With r2SCAN meta-GGA, we obtain for WSiC₂ (space group P4̄m2, #115) an electronic DOS in a window of about ±0.2 eV centered on the Fermi energy of 0.661 states/eV per atom and a mean carrier speed at the Fermi energy of 4.155 10⁵ m/s.
With DFT (PBE), we obtain for Pb2HfNbO6 (space group P4/mmm) an electronic DOS in a window of about ±0.2 eV centered on the Fermi energy of 0.458 states/eV per atom.
Calculations on NbNiAl₂ (space group Fm3̄m, #225) with DFT (PBE) yield an electronic DOS in a window of about ±0.2 eV centered on the Fermi energy of 0.999 states/eV per atom and a mean carrier speed at the Fermi energy of 2.650 10⁵ m/s.
Calculations on WVAs₂Cl₂ (space group P6̄m2, #187) with PBE+D3(BJ) yield an electronic DOS in a window of about ±0.2 eV centered on the Fermi energy of 0.611 states/eV per atom.